r2SCAN+U predicts that BaFeF5 (P21/c) (300 K) has a median free path (heat carriers) of 12 nm, a median speed (heat carriers) of 2.0 km/s and a median lifetime (heat carriers) of 5.4 ps. r2SCAN+rVV10 gives FeNbS5 (P21/m) (at 600 K) a median free path (heat carriers) of 14 nm, a median speed (heat carriers) of 2.3 km/s and a median lifetime (heat carriers) of 5.6 ps. r2SCAN predicts that Ba3MgPtO6 (R-3c) (at 300 K) has a median free path (heat carriers) of 34 nm, a median speed (heat carriers) of 2.6 km/s and a median lifetime (heat carriers) of 12 ps. r2SCAN gives Na2BeB2O5 (C2/c) (300 K) a median free path (heat carriers) of 8.8 nm, a median speed (heat carriers) of 3.1 km/s and a median lifetime (heat carriers) of 2.6 ps.